DFT results

compound, symmetry, case, theory, remark, result
Rh2InSi, P4/mmm, "Cd substituting for In, 1 in 8", PET-OMat-S (machine-learned potential), -, ΔE_sub -0.18 eV
Rh3Cu, R-3m, "(11-20) surface, 8.0 Å film", DFT-HSE06, -, calculated Eg 0.00 eV
La2FeSnO6, R-3, "(11-20) surface, 5.8 Å film", DFT-HSE06, not the ground state, highest spin magnetic moment among all atomic sites 4.019 μB
ordered Cs0.5Li0.5I, Immm, "neutral cesium-site vacancy, 32-atom cell, from the pure elements", DFT-HSE06, doubtful: it includes the strain energy of another functional's geometry, defect formation enthalpy ΔHf 4.38 eV
Au2CuSn3 (100) surface, C2/m, 13.0 Å film, DFT-PBEsol, -, surface energy γ 0.93 J m⁻²
ordered Zr0.5Ti0.5O2, I41md, -, DFT-HSE06, -, V/N 11.5 A^3/atom
La2ZnCrO6 (11-20) surface, R-3, 5.5 Å film, DFT-r2SCAN, -, calculated Eg 1.23 eV
HfZr3Al2C2, P3m1, "neutral aluminum interstitial, 32-atom cell", DFT-r2SCAN, -, greatest distance moved by any host atom 0.918 Å
Rb4KI5, I4/mmm, -, r2SCAN+SOC, -, me* 0.35 m_0
Ni2Si, Fm-3m, "(111) surface, 12.1 Å film", MACE-MPA-0 (machine-learned potential), -, surface energy γ 1.42 J m⁻²
HfGeSi2O8, Cmm2, -, DFT-PBEsol, -, V/N 9.4 A^3/atom
Sb2Se2Te, R-3m, "tellurium-site iodine, 1 in 7", optB88-vdW, doubtful: it includes the strain energy of another functional's geometry, ΔE_sub -0.28 eV